r2SCAN+rVV10 predicts that C4H9Br2NO2Pb2 (P-1) has a mean N Bader volume of 10.9 Å³, a mean H Bader volume of 6.2 Å³, a mean Pb Bader volume of 25.9 Å³, a mean C Bader volume of 7.5 Å³, a mean O Bader volume of 13.0 Å³ and a mean Br Bader volume of 40.3 Å³.

DFT (r2SCAN) gives BaCaAuSi3 (No. 69) a real relative permittivity (n² − k²) at 633 nm of 12 and an imaginary part of the dielectric function at 633 nm of 14.

r2SCAN+U gives MgMnV(PO4)2F2 (No. 1) an elastic constant C24 of -16.3 GPa, an elastic constant C25 of -4.4 GPa, an elastic constant C26 of -13.0 GPa, an elastic constant C34 of -1.6 GPa, an elastic constant C35 of -4.3 GPa and an elastic constant C36 of 5.2 GPa.

hybrid DFT (HSE06) predicts that BaSiS3 (C2/c) has a calculated bandgap of 3.83 eV.

r2SCAN+rVV10 gives C24H24MnN6O10 (No. 2) a fully spin-polarised energy range at the top of the valence band of 1.88 eV and an opposite-spin conduction band edge above the CBM of 0.10 eV.

DFT (r2SCAN) gives TiCoGa2 (No. 63) a nearest-neighbour bond length d(Co–Ga) of 2.38 Å and a nearest-neighbour bond length d(Ti–Co) of 2.43 Å.

hybrid DFT (HSE06) gives Hg3VO2F6 (No. 12) a calculated E_g (direct) of 2.69 eV and a calculated band-gap energy (incl. SOC) of 2.64 eV.

DFT (r2SCAN) predicts that MgRhPtSn (No. 119) has a bare intraband plasma frequency ħω_p of 6.18 eV, a lowest unscreened intraband plasma energy over electric-field directions of 4.66 eV, a lowest volume plasmon energy E_p of 16.79 eV, a localized surface plasmon resonance quality factor −ε_1/ε_2 at 633 nm of 0.04, a percentage of solar radiation absorbed by an opaque slab of 42 % and a fraction of daylight transmitted by a 10-nm-thick film of 35 %.

r2SCAN+U predicts that MnW(PO4)2 (No. 11) has a bulk elastic modulus of 53 GPa.

DFT (r2SCAN) predicts that Ba2V2O7 (No. 2) has a splitting of the top two valence bands of 0.06 eV.

DFT (r2SCAN) gives ZrInAl2 (No. 123) a volume-specific absorption cross-section σ_abs/V of a small sphere in H₂O (400–700 nm) of 14 μm²/μm³ and a volume-specific absorption cross-section σ_abs/V of a small sphere in H₂O (700–1350 nm) of 6.8 μm²/μm³.

DFT (r2SCAN) predicts that ZnSn(SO4)3 (No. 161) has an in-plane electron effective mass m*_ab of 0.53 m0 and an electron effective mass along [001] of 0.57 m0.

r2SCAN+rVV10 gives La4ScSb5 (No. 139) a wavelength of the dip in R(λ) of 400 nm and a R_min at the reflectivity dip of 37 %.

DFT (r2SCAN) predicts that CaIn6 (No. 125) has a real relative permittivity (n² − k²) at 633 nm of -11 and an imaginary part of the dielectric function at 633 nm of 35.

r2SCAN+rVV10 gives C12H8O10P2W2 (No. 2) an enthalpy of formation of -0.54 eV/atom.

r2SCAN+rVV10 gives Au2AsTe (No. 8) an interband ε_2 at 3 eV of 15 and an interband ε_2 at 5 eV of 7.8.

DFT (r2SCAN) gives V2O2(CN2) (No. 164) an average partial charge on vanadium by Bader partitioning of 1.90 e, an average partial charge on carbon by Bader partitioning of 1.79 e, an average partial charge on oxygen by Bader partitioning of -1.19 e and an average partial charge on nitrogen by Bader partitioning of -1.60 e.

r2SCAN+rVV10 shifted to the HSE06 gap gives SrSbS2F (No. 2) a refractive index n for 589 nm light polarised almost normal to the a–b plane of 2.47, a refractive index at 589 nm for light polarized along b of 2.92 and a n (λ = 589 nm, E at 7° to a) of 3.19.

r2SCAN with spin–orbit coupling gives InGaSe3 (No. 9) a spin splitting of the valence band of 0.00 meV, a linear spin-splitting coefficient for holes of 0.15 eV Å, a spin-orbit-induced spin splitting in the conduction band of 0.00 meV and a coefficient α of the linear-in-k spin splitting in the conduction band of 0.11 eV Å.

DFT (r2SCAN) gives Ni5AuGa4 (P4/mmm) a volume-specific absorption cross-section σ_abs/V of a small sphere in H₂O (400–700 nm) of 26 μm²/μm³ and a volume-specific absorption cross-section σ_abs/V of a small sphere in H₂O (700–1350 nm) of 5.8 μm²/μm³.

DFT (r2SCAN) predicts that BaNi2As2 (No. 15) has a 5d-projected local density of states at the Fermi level per eV per barium atom of 0.41, a 3d-projected local density of states at the Fermi level per eV per nickel atom of 0.84, a 4s-projected local density of states at the Fermi level per eV per arsenic atom of 0.037 and a 4p-projected local density of states at the Fermi level per eV per arsenic atom of 0.55.

r2SCAN with spin–orbit coupling predicts that C20H18F8I2N4O2 (No. 2) has a spin splitting of the valence band of 0.00 meV, a linear spin-splitting coefficient for holes of 0.00 eV Å, a spin-orbit-induced spin splitting in the conduction band of 0.00 meV and a coefficient α of the linear-in-k spin splitting in the conduction band of 0.00 eV Å.

r2SCAN+rVV10 shifted to the HSE06 gap gives KPaTe2Cl (P21/m) a real part of the refractive index for E ∥ a at 589 nm of 2.13, a refractive index at 589 nm normal to the ab plane of 2.31 and a refractive index at 589 nm for light polarized along b of 2.52.

r2SCAN+rVV10 shifted to the HSE06 gap gives CsLi3Sr4Cl12 (Im-3) a n_∞ of 1.64, an electronic dielectric constant of 2.68, a RI at 589 nm of 1.66, an Abbe number of 47, a direct absorption edge (α = 1 μm⁻¹) of 6.74 eV and a calculated offset of the absorption onset above the band gap of 0.14 eV.

DFT (r2SCAN) predicts that Nb6WMo5 (No. 71) has an interband ε_2 at 3 eV of 21 and an interband ε_2 at 5 eV of 21.

DFT (r2SCAN) gives Ru (No. 42) a worst-axis ρ_0λ of 10.3 ×10⁻¹⁶ Ω m².

r2SCAN shifted to the HSE06 gap gives B6O (No. 166) a real part of the refractive index at 589 nm with the electric field perpendicular to c of 2.39 and a RI at 589 nm (along c) of 2.51.

DFT (r2SCAN) predicts that Y3Ni4B4C3 (No. 139) has a real relative permittivity (n² − k²) at 633 nm of 2.7 and an imaginary part of the dielectric function at 633 nm of 22.

DFT (r2SCAN) predicts that La2Pt4GeSb3 (No. 115) has a nearest-neighbour bond length d(Pt–Ge) of 2.61 Å, a nearest-neighbour bond length d(Pt–Sb) of 2.61 Å and a nearest-neighbour bond length d(La–Pt) of 3.46 Å.

DFT (r2SCAN) gives HfTiFe2Ir2Ga2 (No. 115) a modulus of rigidity (G) of 121 GPa, an elastic modulus (E) of 307 GPa, a Poisson ratio of 0.27, a ρ of 12.9 g/cm³, a bulk modulus of 224 GPa and a universal elastic anisotropy (A_U) of 0.07.

DFT (r2SCAN) gives SrGeWO6 (P312) a modulus of rigidity (G) of 48.2 GPa, an elastic modulus (E) of 126 GPa, a Poisson ratio of 0.31, a ρ of 6.05 g/cm³, a bulk modulus of 98.5 GPa and a universal elastic anisotropy (A_U) of 1.6.

r2SCAN+rVV10 predicts that Rb2CuScBr6 (No. 225) has a Rb 4p PDOS per atom integrated over occupied states of 6.0, an occupied Rb 4p band center relative to the valence band maximum of -10.83 eV, a Cu 3d PDOS per atom integrated over occupied states of 9.9, an occupied Cu 3d band center relative to the valence band maximum of -0.63 eV, a Sc 3d PDOS per atom integrated over occupied states of 1.6 and a Br 4p PDOS per atom integrated over occupied states of 5.6.